HSE06 ΔSCF on r2SCAN+rVV10 geometries gives a Co atom (in C11H10Co2O5; bonded to 4 C and Co, and to O of the surface) of the adsorbed product of the step CCTBA → CO* + C11H10Co2O5* (CCTBA dissociates at its Co-C bond) on clean m-HfO<sub>2</sub>(-111) (surface coverage 0.76 nm⁻²) (remark: not checked against measurements; the product may have lower forms; less sure for a transition metal in a compound) a core-level Co 2p3/2 binding-energy shift (relative to Co bonded to 5 C and Co in gaseous CCTBA) of -0.79 eV.

r2SCAN ΔSCF on r2SCAN+rVV10 geometries gives a surface N atom (bonded to H and Si, and to Zr of the adsorbate; accepting an H bond from N; level with the adsorbate-free surface's top heavy atom) beside the adsorbed product of the step N-H* + Zr(NMe2)4 → N-Zr(NMe2)3* + HNMe2 on (101)-oriented α-cristobalite SiO<sub>2</sub> with 4.9 × 10¹⁴ surface NH<sub>2</sub> groups/cm² (surface coverage 0.61 nm⁻²) (remark: its lab check passed, but had no case like this; one of several forms of this termination; the surface is metastable, as it has a lower form; the product may have lower forms) a core-level N 1s binding energy (from the vacuum level of the adsorbate-free surface, calibrated to one measured line) of 401.19 eV.